Formula; Space group; Theory; Result
tetragonal Mg2VP2O9; I4cm, #108; PBE+U; formation enthalpy -2.89 eV per atom
GeSi7C8; Pm; DFT (r2SCAN); "density ρ 3.603 g/cc; average distance from each atom to its closest neighbor 1.887 angstrom; unit cell dimension a 5.361 angstrom; cell length b 3.096 angstrom; unit-cell edge length c 10.14 angstrom; interaxial angle β in the conventional cell 90.01 deg"